First-principles data

C8H6CuN3 (space group No. 14); HSE06; calculated band gap 2.5 eV
C8H24La2O20P4 (space group No. 2); HSE06; calculated band gap 5.3 eV
CoHfNiZr (space group No. 216); r²SCAN; calculated band gap 0.0 eV
C2H10N12O (space group P-1); HSE06; calculated band gap 4.6 eV
Mg2NbO6Sc (space group No. 146); r²SCAN; calculated band gap 4.3 eV
C2H6Zn (space group P21/c); r2SCAN+rVV10; calculated band gap 4.6 eV
MgPtSbO6 (space group P-31c); r²SCAN; calculated band gap 0.0 eV
GeNi4Ti (space group No. 12); r²SCAN; calculated band gap 0.0 eV
Cl6CoIr (space group No. 1); HSE06; calculated band gap 0.9 eV
C6H2N6O2 (space group No. 14); HSE06; calculated band gap 4.0 eV
Au6GeMg (space group No. 139); HSE06; calculated band gap 0.0 eV
Ag2CdGeSe3Te (space group No. 8); HSE06; calculated band gap 0.7 eV
CrLi4O6Sb (space group No. 5); HSE06; calculated band gap 4.9 eV
C3Ge3Sc4W2 (space group No. 15); HSE06; calculated band gap 0.0 eV
MgPd3H (space group Pm-3m); r²SCAN; calculated band gap 0.0 eV
ZnSc2O4 (space group Fd-3m); GW (G0W0 from r2SCAN); calculated band gap 5.6 eV
Cl5CsPd2 (space group No. 62); HSE06; calculated band gap 2.9 eV
Pd2Si2Tb (space group No. 139); r²SCAN (remark: 4f levels left out); calculated band gap 0.0 eV
Pd5SSc (space group No. 123); r²SCAN; calculated band gap 0.0 eV
NaO4Ti2 (space group No. 62); HSE06; calculated band gap 0.0 eV
TlAgTe2 (space group P4/nmm); HSE06; calculated band gap 0.0 eV [measured: TlAgTe2 (phase not stated): band gap 0.6 eV]
Ge4LaPd2Sr (space group No. 38); r²SCAN; calculated band gap 0.0 eV
NaNi2(SeO4)2(OH)·H2O (space group No. 8); HSE06; calculated band gap 4.7 eV
CrO8S2 (space group No. 1); HSE06; calculated band gap 0.6 eV
AgCoRhF6 (space group P312); HSE06; calculated band gap 3.8 eV
Mg2Rh2Zr (space group No. 65); r²SCAN; calculated band gap 0.0 eV
C9H15N3O (space group P-1); HSE06; calculated band gap 4.8 eV
Ag5F12Mn2 (space group No. 12); r2SCAN+U; calculated band gap 0.4 eV
Br2HgNa2O (space group No. 63); HSE06; calculated band gap 4.0 eV
Rb4PbPa3O12 (space group Im-3m); HSE06; calculated band gap 0.0 eV
SrTe4Zr (space group No. 63); HSE06; calculated band gap 0.0 eV
BaI6Sr2 (space group No. 12); HSE06; calculated band gap 4.4 eV